formula, symmetry, method, atomic volume [Å3/atom]
AgCuGa2Se4, Amm2, B1WC, 23
Bi4Sb2Se4S2Te3, P-1, r2SCAN+D3(BJ), 30
Sc4Au3In, C2/m, DFT (r2SCAN), 20
ordered Ba1.5Ca0.5ZnNSb, Pm, hybrid DFT (HSE06), 27